DFT results

CaPd2Sn [R-3m, no. 166] was studied in DFT-PBEsol, where its calculated band gap equals 0.0 eV.
V2MoCr [F-43m] (+1.5% biaxial strain in the (001) plane) was studied in MS1, where its electronic density of states near the Fermi level (within about 0.2 eV) equals 0.917 states/eV per atom, its mean carrier speed at the Fermi energy equals 4.695 10⁵ m/s, its energy relative to the unstrained structure equals 7.709 meV per atom and its avg. in-plane stress (+ = tension) equals 5.963 GPa.
Within DFT-PBEsol, YInGe2O7 [C2, no. 5] is found to have a calculated band gap of 2.9 eV.
Within r2SCAN-L, AgSn2 [R-3m] is found to have an electronic density of states near the Fermi level (within about 0.2 eV) of 0.414 states/eV per atom and a mean carrier speed at the Fermi energy of 9.690 10⁵ m/s.